Simulation summary

Compound  System  Method  Remark  Enthalpy at 298 K relative to the separated reactants [kJ/mol]
an intermediate of the gas-phase oxidative addition Ru(dmbd)(CO)2 + PH3 → RuH(dmbd)(PH2)(CO)2  singlet, with both the old and the new bonds; dmbd: 2,3-dimethylbutadiene  ωB97M-V//ωB97X-D3(BJ)  not checked against measurements  -71.1
intermediate formed when TiF4 undergoes gas-phase ligand exchange with TiCl4 to yield TiClF3 and TiCl3F  2S+1 = 1, both reactant-side and product-side bonds present  r2SCAN-D4//ωB97X-D3(BJ)  not checked against measurements  -10.6